DFT results

| Compound | Space group | Functional | K_0 [GPa] |
|---|---|---|---|
| monoclinic V3MnCa2O6 | C2/m, monoclinic | DFT (r2SCAN) | 159 |